Boltzmann equation in r2SCAN+U gives tenorite (CuO) (temperature: 100) a mean phonon Γ/ω at 100 K (r2SCAN+U BTE) of 0.10 % and a wave-like tunneling fraction of the lattice thermal conductivity at 100 K from the Boltzmann transport equation with r2SCAN+U of 0.02 %.